anatase (TiO2), silver in an interstitial position, chemical potentials referenced to the elemental phases by rev-vdW-DF2 with HSE06 band edges (remark: a lower state may be missing; not checked against measurements) => formation energy with Fermi level in mid gap 1.81 eV, most stable charge with Fermi level in mid gap 2 e